First-principles data

According to OFR2, CrF$_3$ [R$\bar{3}$c] has an E$_f$ of -2.7 eV atom⁻¹. Experimentally, it has a formation enthalpy of -1159 kJ/mol (298 K).

At the revPBE level, Th$_7$Rh$_3$ [P6$_3$mc] shows an E$_f$ of -0.6 eV atom⁻¹. In experiments on Th7Rh3 (P63mc), the formation enthalpy is -757.3 kJ/mol (hexagonal, 298 K).